Simulation summary

Task: estimate the LDA result for Ga3AlN4 (Pm).
Answer: hole effective mass (harmonic mean over directions) 0.565 mₑ

Task: estimate the HSE result for Sr2PbHfO6 (Fm-3m, cubic).
Answer: calculated energy band gap 4.21 eV

Q: What does HSE06@PBE give for LiPF6 (R-3, rhombohedral) ((0001)-plane biaxial strain: +1%)?
A: The calculated energy band gap is 10.03 eV.

Task: estimate the GGA-PBE result for InBiS2 (P-6m2, hexagonal).
Answer: D(E) averaged from about 0.2 eV below to about 0.2 eV above E_F 0.219 states/eV per atom and ⟨v_F⟩ 3.906 10⁵ m/s

Task: estimate the PBE+D3(BJ) result for SnMoS2Se2 (P3m1, trigonal) ((0001)-plane biaxial strain: +0.8%).
Answer: cell parameter a 3.459 Å, c-axis lattice parameter 12.09 Å, mass density 5.790 g/cm³, mean NN distance 2.559 Å, minimum distance from S to its nearest neighbors 2.469 Å and longest S bond length in the first coordination shell 2.575 Å

Task: estimate the PBE+U result for EuHgSe2 (Pmc21).
Answer: cell parameter a 4.230 Å, unit cell dimension b 14.72 Å and c-axis lattice parameter 7.481 Å

Q: What does GGA-PBEsol give for TaWCo6 (P-6m2, hexagonal) (ferromagnetic)?
A: The D(E) averaged from about 0.2 eV below to about 0.2 eV above E_F is 0.967 states/eV per atom and the maximum local spin moment is 0.000 Bohr magnetons.

Q: What does LDA give for a freestanding sheet of Sn2Se3S?
A: The electron affinity χ is 5.52 eV.

Task: estimate the HSE result for GaAlBi2 (P-4m2, tetragonal) (under uniaxial strain of +2% in the [001] direction, other dimensions fixed).
Answer: calculated energy band gap 0.00 eV

Task: estimate the PET-OMat-S (machine-learned potential) result for Cd2AsCl (P3m1, trigonal) ((0001)-plane biaxial strain: +1%).
Answer: E(ε) − E(0) 1.490 meV per atom and average in-plane stress (tensile positive) 0.747 GPa

Experiment gives La2O3 (C-form, Ia-3) an optical gap of 5.6 eV (film, onset of strong absorption, UV absorption edge).
Task: estimate the HSE06@PBE result for A-type La2O3 (under uniaxial strain of +2% in the [0001] direction, other dimensions fixed).
Answer: calculated direct gap E_g,dir 5.918 eV

Q: What does PET-OMat-S (machine-learned potential) give for CdHgCu2S4 (P3m1, trigonal)?
A: The volume per atom is 21.7 A^3/atom.

Q: What does PET-OMAD-S (machine-learned potential) give for Hf2TiWSi8 (C222, orthorhombic)?
A: The formation energy from the elements is -0.55 eV per atom.

Task: estimate the PET-OMat-S (machine-learned potential) result for AlIn3Sb4 (P-43m, cubic).
Answer: volume per atom 34.8 A^3/atom

Task: estimate the rSCAN result for zinc-blende GeC (F-43m) (remark: doubtful: it includes the strain energy of another functional's geometry).
Answer: energy relative to the Pm phase -461.3 meV per atom

Q: What does r²SCAN give for a freestanding sheet of VSe2 (remark: doubtful)?
A: The electron work function is 5.36 eV.